Simulation summary

1. Hf4BN2 (Cmcm), (001) surface: RPBE adsorption energy of whole CO in RPBE -2.42 eV